Calculated properties

We ran r2SCAN meta-GGA on Li5Pd (P6322) and found that its net magnetic moment μ is 0.00 μB/atom.
When RaBaFeTeO6 (Cccm) is calculated with r2SCAN+U, the net magnetic moment μ is 0.00 μB/atom.
We ran r2SCAN meta-GGA on strontium digermanide (P4332) and found that its net magnetic moment μ is 0.00 μB/atom.
When Rh2CrSb (I4/mmm) is calculated with r2SCAN meta-GGA, the net magnetic moment μ is 0.00 μB/atom.
When cubic AgMgF3 is calculated with DFT (PBE), the net magnetic moment μ is 0.00 μB/atom.
We ran DFT (PBE) on Rh4CdSbAs2 (P4/mmm) and found that its net magnetic moment μ is 0.00 μB/atom.
When PbFeO3 (Pnma) is calculated with r2SCAN+U, the net magnetic moment μ is 0.00 μB/atom.
We ran DFT (PBEsol) on V4Ru2N (Fd-3m) and found that its net magnetic moment μ is 0.00 μB/atom.
When TiCuSi2 (P4/nmm) is calculated with r2SCAN meta-GGA, the net magnetic moment μ is 0.00 μB/atom.
We ran DFT (PBE) on TiNbSb (I4/mmm) and found that its net magnetic moment μ is 0.00 μB/atom.
When Tl4InTe3 (P1) is calculated with DFT (PBEsol), the net magnetic moment μ is 0.00 μB/atom.
We ran r2SCAN+U on Sm2Mn3O8 (C2/m) (remark: 4f moments left out; the magnetic order is undecided) and found that its net magnetic moment μ is 0.85 μB/atom.
When lithium cesium tungstate (F-43m) is calculated with DFT (PBE), the net magnetic moment μ is 0.00 μB/atom.
We ran r2SCAN+rVV10 on Ba3SbI3 (Pm-3m) and found that its net magnetic moment μ is 0.00 μB/atom.
We ran r2SCAN+rVV10 on calcium thioaluminate (I-4) and found that its net magnetic moment μ is 0.00 μB/atom.
We ran r2SCAN meta-GGA on bismuth monotelluride (P-3m1) and found that its net magnetic moment μ is 0.00 μB/atom.
We ran r2SCAN meta-GGA on TlSr2NiO5 (P4/mmm) and found that its net magnetic moment μ is 0.00 μB/atom.
When caesium lead triiodide (P4/mbm) is calculated with r2SCAN+rVV10, the net magnetic moment μ is 0.00 μB/atom.
We ran r2SCAN meta-GGA on Na2Au3Zn14 (R-3m) and found that its net magnetic moment μ is 0.00 μB/atom.
We ran r2SCAN+rVV10 on Y2SnSe5 (P21/m) and found that its net magnetic moment μ is 0.00 μB/atom.
We ran r2SCAN meta-GGA on NaVP2S6 (Fdd2) and found that its net magnetic moment μ is 0.20 μB/atom.
When Ge3B4O8S4 (P1) is calculated with DFT (PBE), the net magnetic moment μ is 0.00 μB/atom.
When tungsten trichloride (Immm) is calculated with r2SCAN+U+rVV10, the net magnetic moment μ is 0.00 μB/atom.
When TmPdGa (Pnma) is calculated with DFT (PBE) (remark: 4f moments left out), the net magnetic moment μ is 0.00 μB/atom.
We ran r2SCAN meta-GGA on NaMn2AsTe (P4mm) and found that its net magnetic moment μ is 0.00 μB/atom.
We ran r2SCAN meta-GGA on SmZnPO (R-3m) (remark: 4f moments left out) and found that its net magnetic moment μ is 0.00 μB/atom.
When cubic spinel cadmium indium oxide is calculated with DFT (PBE), the net magnetic moment μ is 0.00 μB/atom.
We ran r2SCAN+rVV10 on FePSe3 (R-3) and found that its net magnetic moment μ is 0.00 μB/atom.
When HoPt2 (Fd-3m) is calculated with DFT (PBE) (remark: 4f moments left out), the net magnetic moment μ is 0.00 μB/atom. Experiment gives it a saturation moment per atom of 2.96 μB.
When Sr2La7Fe2N9 (I4/mmm) is calculated with r2SCAN meta-GGA, the net magnetic moment μ is 0.00 μB/atom.
We ran r2SCAN+rVV10 on ZrSnF8 (Cmmm) and found that its net magnetic moment μ is 0.00 μB/atom.
When wolframite-type manganese(II) molybdate is calculated with r2SCAN meta-GGA, the net magnetic moment μ is 0.00 μB/atom.